[r2SCAN+rVV10] CuPuH2Cl8 (P-1, no. 2): VB effective density of states at 300 K = 2.4e+20 per cm³, spacing between the uppermost valence band and the next one of like spin = 0.03 eV, energy distance to the opposite-spin VBM = 0.25 eV
[r2SCAN+U] KTl2V3F12 (R-3m): VB effective density of states at 300 K = 2.7e+20 per cm³, spacing between the uppermost valence band and the next one of like spin = 0.20 eV, energy distance to the opposite-spin VBM = 2.27 eV
[r2SCAN+rVV10] K2SrNpCl8 (P2/m, no. 10): VB effective density of states at 300 K = 5.6e+19 per cm³, spacing between the uppermost valence band and the next one of like spin = 0.08 eV, energy distance to the opposite-spin VBM = 0.05 eV
[r2SCAN+U] AgCoRhF6 (P312, no. 149): VB effective density of states at 300 K = 2.7e+20 per cm³, spacing between the uppermost valence band and the next one of like spin = 0.00 eV, energy distance to the opposite-spin VBM = 0.08 eV
[r²SCAN] Pu4ZrO10 (R-3m, no. 166): VB effective density of states at 300 K = 1.8e+20 per cm³, spacing between the uppermost valence band and the next one of like spin = 0.30 eV, energy distance to the opposite-spin VBM = 0.22 eV
[r2SCAN+U] CsInUBr6 (P-31c, no. 163): VB effective density of states at 300 K = 1.4e+20 per cm³, spacing between the uppermost valence band and the next one of like spin = 0.00 eV, energy distance to the opposite-spin VBM = 0.20 eV
[r²SCAN] GaTa2V2Se8 (Imm2, no. 44): VB effective density of states at 300 K = 2.5e+20 per cm³, spacing between the uppermost valence band and the next one of like spin = 0.00 eV, energy distance to the opposite-spin VBM = 0.16 eV
[r2SCAN+rVV10] Ag(PF6)2 (P-1, no. 2): VB effective density of states at 300 K = 6.7e+20 per cm³, spacing between the uppermost valence band and the next one of like spin = 0.51 eV, energy distance to the opposite-spin VBM = 0.14 eV